Computed values

We ran DFT (r2SCAN) on B19 TiPd (space group Pmma) and found that its avg. Bader charge (Ti) is 1.28 e and its avg. Bader charge (Pd) is -1.28 e. When monoclinic Ga2Sc8Ge (space group C2/m) is calculated with DFT (r2SCAN), the Curie temperature is 116 K, the mean-field estimate of the ordering temperature is 243 K, the T_CW is 243 K and the magnon bandwidth W is 186 meV. When Hf2NiPdSn2 (space group Pm) is calculated with r2SCAN shifted to the HSE06 gap, the computed E_onset − E_g is 0.95 eV, the threshold energy for direct absorption of 10 per micrometer is 1.57 eV, the direct optical absorption coefficient α at λ = 589 nm is 45 per μm and the ideal solar cell efficiency for a 0.5 μm thick absorber with direct absorption only is 2.5 %. We ran DFT (r2SCAN) on trigonal RhMgAgCl6 (space group P-31c) and found that its r2SCAN band gap without spin-orbit coupling is 1.79 eV. We ran DFT (r2SCAN) on monoclinic AlIn2Y2 (space group C2/m) and found that its ρλ figure of merit along the worst transport axis is 30.1 ×10⁻¹⁶ Ω m². We ran r2SCAN shifted to the HSE06 gap + SOC on rhombohedral TlK2AsBr6 (space group R3) and found that its refractive index for 589 nm light polarised normal to the c axis is 2.52 and its index of refraction for c-polarized light (589 nm) is 2.49. When tetragonal Cu2ZrGe2 (space group I4/mmm) is calculated with DFT (r2SCAN), the ρλ figure of merit along the worst transport axis is 19.3 ×10⁻¹⁶ Ω m². When tetragonal ZnRh5Ti4 (space group P4/mmm) is calculated with DFT (r2SCAN), the interband ε_2 at 0.5 eV is 66, the interband ε_2 at 0.75 eV is 38, the interband ε_2 at 1 eV is 26, the interband ε_2 at 1.25 eV is 21, the interband ε_2 at 1.5 eV is 18 and the interband ε_2 at 2 eV is 15. We ran DFT (r2SCAN) on monoclinic PtMg8Ge2 (space group C2/m) and found that its shear modulus μ is 26.1 GPa, its elastic modulus (E) is 67.6 GPa, its negative ratio of transverse to axial strain is 0.30, its mass density is 4.12 g/cm3, its bulk modulus of elasticity is 54.7 GPa and its universal anisotropy index A^U is 0.83. When trigonal Ga2Ta4CN (space group P-3m1) is calculated with DFT (r2SCAN), the interband ε_2 at 0.5 eV is 34, the interband ε_2 at 0.75 eV is 30, the interband ε_2 at 1 eV is 26, the interband ε_2 at 1.25 eV is 25, the interband ε_2 at 1.5 eV is 22 and the interband ε_2 at 2 eV is 24. We ran DFT (r2SCAN) on tetragonal Sn4RuBa (space group I4/mcm) and found that its unscreened intraband plasma energy is 1.71 eV, its minimum unscreened plasma energy over polarizations is 1.56 eV, its lowest-energy plasmon is 12.47 eV, its α_s (opaque sample) is 54 %, its T_vis of a 10 nm film is 38 % and its spectral width of the indefinite-permittivity range is 0.00 eV. We ran DFT (r2SCAN) on cubic Sn12Co4Y (space group Im-3) and found that its 5p orbital population per Sn atom (occupied states) is 2.5 and its E_F-referenced center of mass of the occupied Sn 5p partial DOS is -2.97 eV.